First-principles data

PBE0-D3(BJ)//ωB97X-D3(BJ) predicts that WO₂Cl₂ + CH₄ → W(CH₃O)(OH)Cl₂ (addition, gas phase) (remark: not checked against measurements; strong spin-orbit coupling is left out) has an activation enthalpy at 298 K (from separated reactants, singlet path) of 366.6 kJ/mol.

PBE0-D3(BJ) gives the gas-phase reaction AlMe2(O2CH) → AlHMe2 + CO2 (remark: not checked against measurements; the saddle lies below the separated products) an activation enthalpy at 298 K (one step) of 178.5 kJ/mol and an activation entropy at 298 K and 1 bar (one step) of 11 J/(mol K).

ωB97M-V//PBE0-D3(BJ) predicts that the gas-phase reaction AlEt3 → AlHEt2 + C2H4 (remark: this method missed its lab check) has an activation enthalpy at 298 K (one step) of 123.7 kJ/mol, a Gibbs energy of activation at 298 K and 1 bar (one step) of 130 kJ/mol, a Gibbs energy of activation at 500 K and 1 bar (one step) of 132 kJ/mol and a Gibbs energy of activation at 700 K and 1 bar (one step) of 134 kJ/mol.

r2SCAN-D4//ωB97X-D3(BJ) gives the exchange reaction WF₆(g) + Si₂H₆(g) → WHF₅(g) + SiH₃SiH₂F(g) (remark: not checked against measurements) an activation enthalpy at 298 K (from separated reactants, singlet path) of 108.2 kJ/mol.

ωB97M-V//ωB97X-D3(BJ) gives the gas-phase reaction HfCp2Cl2 + Si(NH2)3 → HfCp2Cl + SiCl(NH2)3 (second reactant: a molecular model of a K centre, which is a threefold Si with an unpaired electron; surface modeled: silicon nitride) (remark: not checked against measurements; a far lower saddle may exist; strong spin-orbit coupling is left out) an activation enthalpy at 298 K (from separated reactants, doublet path) of 14.9 kJ/mol.

optB88-vdW//PBE0-D3(BJ) gives the gas-phase reaction Hdmap → CH3CHCHN(CH3)CH3 + H2O (Hdmap: 1-dimethylamino-2-propanol) (remark: the same calculation in ωB97M-V missed its lab check on main-group barriers) an activation enthalpy at 298 K (one step) of 243.5 kJ/mol.

CCSD(T)//PBE0-D3(BJ) predicts that the gas-phase reaction Ga(NEtMe)3 + HF → GaF(NEtMe)2 + HNEtMe (remark: not checked against measurements; the reactants first form a complex; the barrier from the reactants' complex may be much higher) has an activation enthalpy at 298 K (one step, from separated reactants) of -42.3 kJ/mol.

CCSD(T)//PBE0-D3(BJ) gives the gas-phase reaction InMe2(NiPr2) → InHMe2 + iPrN=CMe2 (remark: not checked against measurements) an activation enthalpy at 298 K (one step) of 121.1 kJ/mol.

ωB97M-V//PBE0-D3(BJ) gives the gas-phase reaction Al(CH2CHCH2)I2 → AlHI2 + CH2CCH2 (remark: this method missed its lab check on main-group barriers) an activation enthalpy at 298 K (one step) of 183.8 kJ/mol.

ωB97M(2)//PBE0-D3(BJ) predicts that the gas-phase reaction SiH3(NEt2) + NH3 → SiH2(NH2)(NEt2) + H2 (remark: not checked against measurements; the barrier from the reactants' complex may be much higher) has an activation enthalpy at 298 K (one step, from separated reactants) of 147.7 kJ/mol.

PBE0-D3(BJ)//ωB97X-D3(BJ) gives the exchange reaction WCl₆(g) + SiH(CH₃)₃(g) → WHCl₅(g) + SiCl(CH₃)₃(g) (remark: not checked against measurements; part of the path wasn't followed, so the barrier may be higher) an activation enthalpy at 298 K (from separated reactants, singlet path) of 49.9 kJ/mol.

ωB97M(2)//PBE0-D3(BJ) predicts that the gas-phase reaction Hf(OMe)4 + HF → HfF(OMe)3 + MeOH (remark: not checked against measurements; the reactants first form a complex; the barrier from the reactants' complex may be much higher) has an activation enthalpy at 298 K (one step, from separated reactants) of -40.4 kJ/mol.